First-principles data

When an O atom (bonded to 1 In and 2 Ga; 2.72 Å from the defect) at an O vacancy (charge +2; the missing O was bonded to 2 Ga and 1 Zn; nearest metals Ga at 1.7 Å, Ga at 2.3 Å, Zn at 2.5 Å, Ga at 3.4 Å and Zn at 3.7 Å) in amorphous In-Ga-Zn oxide (In:Ga:Zn = 2:3:1) is calculated with DFT-r2SCAN (remark: not checked against measurements; a learned potential made the glass; includes a lasting rearrangement of the glass; without the cell's charged background, about 0.2 eV higher per unit of positive charge; with the core hole its sign may differ), the initial-state contribution to the O 1s binding energy shift from the average over O atoms in the defect-free film is 0.31 eV and the initial-state oxygen 1s core-electron binding energy minus that of the same atom without the defect is -0.21 eV.
When amorphous indium-tantalum oxide with a cation ratio of In:Ta = 5:1 is calculated with TASK (remark: a learned potential made the glass; not checked against measurements), the average electron effective mass is 0.333 m_e.
When tetragonal (P42/nmc) Hf0.5Zr0.5O2 with Ce on 12.5% of the cation sites (clamped to the polar phase's (111) plane at +2% biaxial strain, in its own lowest orientation, one quasi-random Hf14Zr14Ce4O64 cell) is calculated with HSE06 on r²SCAN+rVV10 geometries (remark: not checked against measurements; the tetragonal cell is distorted, and is tetragonal only on average), the energy of the highest filled state with respect to the polar Pca2_1 film's, with the anions as the alignment reference is -0.10 eV and the anion-aligned conduction band edge, with the polar Pca21 film's conduction band edge as zero is 0.07 eV.
When interstitial H in amorphous In-Y oxide (In:Y = 5:1) is calculated with DFT-HSE06 (remark: a learned potential made the glass; not checked against measurements), the σ_sites of the minimum single-hop proton hopping barrier to another O, q = +1 is 0.25 eV.
When the reaction Zn(CH3)2(g) → ZnCH3* + CH3* (dissociative adsorption; ZnCH3 goes to the Sb atom and CH3 to the In atom) at two bonded surface atoms (bare In and bare Sb) on bare InSb(110) (periodic surface cell, 1.80 nm²) is calculated with HSE06-D3(BJ)//r²SCAN+rVV10 (remark: not checked against measurements), the adsorption energy before reaction (negative if bound) is -0.86 eV and the ΔE_rxn from the separated reactants to the product is -1.08 eV.
We ran binary-encounter-Bethe (BEB) theory on G0W0 levels//ωB97X-D3(BJ) on gaseous RuBr(CO)2 (name: bromodicarbonylruthenium) (remark: not checked against measurements) and found that its total electron-impact ionization cross section at 10 eV is 0.136 Å², its total electron-impact ionization cross section at 12 eV is 1.16 Å², its total electron-impact ionization cross section at 15 eV is 3.12 Å², its total electron-impact ionization cross section at 20 eV is 6.26 Å², its total electron-impact ionization cross section at 30 eV is 11.0 Å² and its total electron-impact ionization cross section at 50 eV is 14.8 Å².
When randomly distributed substitutional Si on Al sites in Al3Sc (Pm-3m) (concentration 4% on the aluminum sublattice, 2.9 per 100 sites overall) is calculated with r²SCAN on PBEsol geometries, the electronic density of states at the Fermi energy, N(E_F) is 0.31 states/(eV atom).
We ran r²SCAN + harmonic transition-state theory on migration of the nitrogen interstitial in RuTi (Pm-3m) (exposed to NH3 and H2 at 1 bar each, extrapolated from infinite dilution, ignoring compound formation) (remark: not checked against measurements) and found that its log₁₀ of the permeability Φ (atoms m⁻¹ s⁻¹) at 100 °C is -9.7.
When Ir migration by the vacancy mechanism in OsAl (Pm-3m) (on Al's site, paired with a vacancy of Al) is calculated with PBEsol on r²SCAN geometries (remark: the same calculation in r2SCAN missed its lab check; an upper bound), the activation energy for diffusion with a frozen-in vacancy concentration is 3.49 eV.
We ran DFT-r2SCAN on an additional B atom in a-Ta4N5 (in one cell, at the most stable site, with nearby atoms N 1.45, N 1.49, N 1.50, Ta 2.61, Ta 2.71, Ta 2.97, Ta 2.99 Å away) (remark: a most stable site has a host atom moved to another place, and a lower one may have been missed; a learned potential made the glass) and found that its frequency of the lowest of three localized B vibrations with the host held fixed is 440 1/cm, its frequency of the second-lowest of the three boron vibrational modes with the host held fixed is 865 1/cm and its boron vibrational wavenumber in the fixed host (highest of three modes) is 976 1/cm.
We ran rev-vdW-DF2 on the reaction Ti(CH3)2Cp2* → Ti(CH3)Cp2* + CH3* on Si-terminated C54-TiSi2(111) precovered with 3.9 N(CH3)2 per nm² (1.82 nm² cell) (remark: this method missed its lab check on clean surfaces' barriers; the search may have missed a lower arrangement of the layer) and found that its energy barrier for the surface reaction from the adsorbed initial state is 0.86 eV, its transition-state level on the energy profile, with the gas-phase reactant as zero is 0.31 eV and its change in apparent activation energy relative to the clean surface, both measured from the gas phase is 0.85 eV.
When one impact of a neutral 5 eV Cl atom on rearranged form of bare β-Si3N4(0001) (incident along the normal, on a line that passes 1.78 Å from N 0.8 Å below the top and 0.46 Å from Si 1.9 Å below the top, slab at 0 K, depths below the host's highest atom, negative above it) is calculated with r²SCAN molecular dynamics (remark: one trajectory, not a mean), the projectile depth after 80.2 fs is -0.39 Å, the projectile depth after 97.5 fs is -0.91 Å, the projectile depth after 115 fs is -1.33 Å, the projectile depth after 136.6 fs is -1.68 Å, the projectile depth after 189.9 fs is -1.84 Å and the projectile depth after 232 fs is -1.75 Å.
When an F atom (bonded to Ga of the surface; F-surface Ga 1.78 Å) of reacted NF3 (split into N2 (with N from the slab, on Ga) and 3 × F (on Ga)) on bare GaN(10-10) (coverage 1.01 per nm²) is calculated with HSE06 ΔSCF on r²SCAN+rVV10 geometries (remark: its lab check passed, but had no case like this; other products may be lower), the F 1s BE (vs. E_vac of the adsorbate-free surface, one-point calibration to experiment) is 688.08 eV.
When a free-standing h-BN monolayer with one B vacancy and one Ne atom on its surface (TS geometry for crossing the membrane) is calculated with r²SCAN+rVV10, the opening enlargement, mean lateral displacement of the nearest B atoms away from the guest is 0.04 Å.
We ran DFT-r2SCAN on the 15 non-hydroxyl O atoms (those within 4 Å of the defect) at interstitial H (charge +1; as a hydroxyl; nearest metals In at 2.5 Å, Ga at 2.5 Å, Ga at 2.7 Å, Ga at 3.1 Å and Ga at 3.1 Å) in amorphous InGaO_x (In/Ga = 1/1) (remark: not checked against measurements; a learned potential made the glass; includes a lasting rearrangement of the glass; without the cell's charged background, about 0.2 eV higher per unit of positive charge) and found that its average initial-state O 1s BE shift vs. the same atoms in the defect-free cell is 0.09 eV.
We ran DFT-HSE06 on Rh_i in GaAs (ground-state configuration in each charge state) and found that its Ω_rel at q = 0 is 9.4 Å3, its min. slope of formation energy vs. (001) biaxial tensile strain across orientational variants of the defect, charge 0 is -78 meV/%, its (dE_f/dε_∥)_max over orientations, (001) biaxial strain, tension positive, q = 0 is 10 meV/%, its strain sensitivity of the defect formation energy under [110] uniaxial tensile stress, signed minimum over orientations (q = 0) is -38 meV/% and its strain derivative of the defect formation energy for uniaxial stress along [110] (tensile strain positive), charge state 0, maximum over defect orientations is 15 meV/%.
We ran DFT-HSE06 on Ru_Ga in GaP (charge -1, spin 1, about C3v symmetry, nucleus: P with 4 Ga at 2.36 to 2.38 Å, 5.98 Å from the atom with the most spin, mean of 3 alike) (remark: the ground state is unsure; the isotropic part lacks core polarization) and found that its ³¹P Fermi contact hyperfine constant is 12.5 MHz and its b(³¹P) (A∥ = a + 2b) is 1.05 MHz.
When the (Sn_Hf–Sr_Hf) defect complex in monoclinic HfO2 (P2_1/c) (charge -1, spin 1/2, about C1 symmetry, nucleus: Sn with 6 O at 1.99 to 2.14 Å, part of the defect, 2.78 Å from the atom with the most spin) is calculated with PBEsol on HSE06 geometries (remark: this charge is never the stable one), the net unpaired spin inside the atomic Voronoi polyhedron is -0.004 electrons.
When an additional C atom in a-Ru37Ta37N26 (in one cell, at the most stable site, with nearby atoms Ru 2.05, Ru 2.12, Ta 2.13, Ru 2.16, Ta 2.29, Ta 2.29 Å away) is calculated with DFT-r2SCAN (remark: a learned potential made the glass), the C Bader charge is -1.38 e, the approximate volume change per added C atom is 6.8 Å3 and the displacement of the most displaced host atom (Ta) is 0.41 Å.
When the oxidation of the Si-Si bond in the Si(OH)3-Si(OH)3 cluster (a model for silicon) by H2O2 in aqueous medium (explicit solvation by 3 extra waters, 1 molar etchant, oxidation in more than one elementary step) is calculated with r²SCAN-D4/SMD//B3LYP-D4 (remark: this method missed its lab check), the ΔG‡(25 °C, largest rise from reactants or any earlier minimum) is 58.2 kJ mol⁻¹ and the log₁₀(k_TST/s⁻¹) per bond (25 °C, [etchant] = 1 M) is 2.6.
When the dissociation of adsorbed HCHO into adsorbed HCO and H on F-precovered Rh(111) (11.9 F atoms per nm²) (cell cross-section 1.01 nm^2) is calculated with rev-vdW-DF2 (remark: this method missed its lab check on clean surfaces' barriers; the barrier may be too high, as the path starts above the reactants' lowest state; only an estimate, as no saddle converged), the energy barrier for the surface reaction from the adsorbed initial state is 1.40 eV and the change in apparent activation energy relative to the clean surface, both measured from the gas phase is 1.17 eV.
When a surface W atom (bonded to 2 O and 10 W, and to Cl of the adsorbate; 1.1 Å below the adsorbate-free surface's top heavy atom) beside reacted MoO2Cl2 (split into ClMoO2 (on W) and Cl (on W)) on O-covered W(110) (0.50 ML, threefold sites, 2×1) (surface coverage 0.88 nm⁻²) is calculated with r²SCAN ΔSCF on r²SCAN+rVV10 geometries (remark: its lab check passed, but had no case like this; other products may be lower), the W 4f7/2 binding energy (referenced to the Fermi level, calibrated to one measured line) is 31.94 eV, the ΔBE(W 4f7/2) vs. the substrate peak is 0.55 eV, the initial-state contribution to the substrate-referenced tungsten 4f7/2 binding-energy shift is 0.63 eV and the final-state contribution to the W 4f7/2 core-level shift relative to the substrate peak is -0.08 eV.
We ran r²SCAN+rVV10 on the reaction Ga(C2H5)3(g) → Ga(C2H5)2* + C2H5* (dissociative adsorption) at the two atoms of one dimer (bare As and bare As) on clean AlAs(001) with the c(4×4)β reconstruction (dimer at the centre of its block, simulation cell of 1.28 nm²) (remark: this method missed its lab check on barriers; other bonds change too) and found that its activation energy for the back reaction is 0.61 eV.
We ran DFT-r2SCAN on Pd2Al3 (P-3m1) (D5₁₃ lattice, pulled along [2-1-10], other five stress components held at zero) (remark: not checked against measurements; approximate; only a few wavevectors were tested) and found that its σ_true at first loss of stability (by phonon softening) is 18.8 GPa and its nominal tensile strain at the onset of instability is 13.7 %.